Calculated properties

InSnO3Br in No. 47, point defect Sb_Sn, 1 of 4 replaced; DFT (PBEsol); substitutional energy: 0.24 eV
CsMgBr3 in No. 166; r2SCAN meta-GGA; computed E_gap: 4.50 eV